First-principles data

[DFT (PBE)] ScAlGa6O12 [P1], +1.5% biaxial strain in the (001) plane: calculated band gap E_g = 2.36 eV
[HSE03] AlAsGaP [Pmm2, #25], +0.5% biaxial strain in the (001) plane: calculated band gap E_g = 1.90 eV
[HSE06@PBE] Al4O5 (aluminum oxide) [Cmcm, #63]: calculated band gap E_g = 1.83 eV
[DFT (PBEsol)] AsCs2I6Li [P4/mmm, #123], +3% biaxial strain in the (001) plane, other dimensions held: calculated band gap E_g = 0.00 eV
[DFT (PBE)] alpha-Ge3N4, -1% biaxial strain in the (10-10) plane: calculated band gap E_g = 2.41 eV
[hybrid DFT (HSE06)] GaNaSSe, ultrathin sheet: calculated band gap E_g = 0.00 eV
[HSE03] Mo2SSe2Te [P3m1, #156], P3m1 order with 4% unlike pairs: calculated band gap E_g = 0.46 eV
[r²SCANh] C5Si4Ti [R3m, #160], at 6 GPa: calculated band gap E_g = 1.89 eV
[DFT (PBEsol)] MgZnSnO4 (magnesium zinc tin oxide) [Imma, #74]: calculated band gap E_g = 1.45 eV
[DFT (PBEsol)] Li2TaNbO6 [C2], -1% uniaxial strain along [001]: calculated band gap E_g = 3.70 eV
[hybrid DFT (HSE06)] Bi2GeSb2Te7 [P3m1, #156] (remark: doubtful: the step to a band edge, which was taken from another method's bands, may not hold here): calculated band gap E_g = 0.50 eV
[DFT-LDA] ordered NiGe0.5Si0.5 [Pmm2, #25], +2.4% uniaxial strain along [001], other dimensions held: calculated band gap E_g = 0.00 eV
[DFT-LDA] Y2In2AlN5 (yttrium indium aluminum nitride) [Imm2, #44]: calculated band gap E_g = 1.30 eV
[DFT (PBE)] ordered Hf0.75Ti0.25Se2, ultrathin sheet, -0.5% uniaxial strain in its plane, at right angles to a shortest lattice vector: calculated band gap E_g = 0.20 eV
[HSE06@PBE] GaS, sheet, +0.5% uniaxial strain in its plane, at right angles to a shortest lattice vector: calculated band gap E_g = 3.18 eV
[hybrid DFT (HSE06)] C2HfSi [P3m1, #156]: calculated band gap E_g = 1.87 eV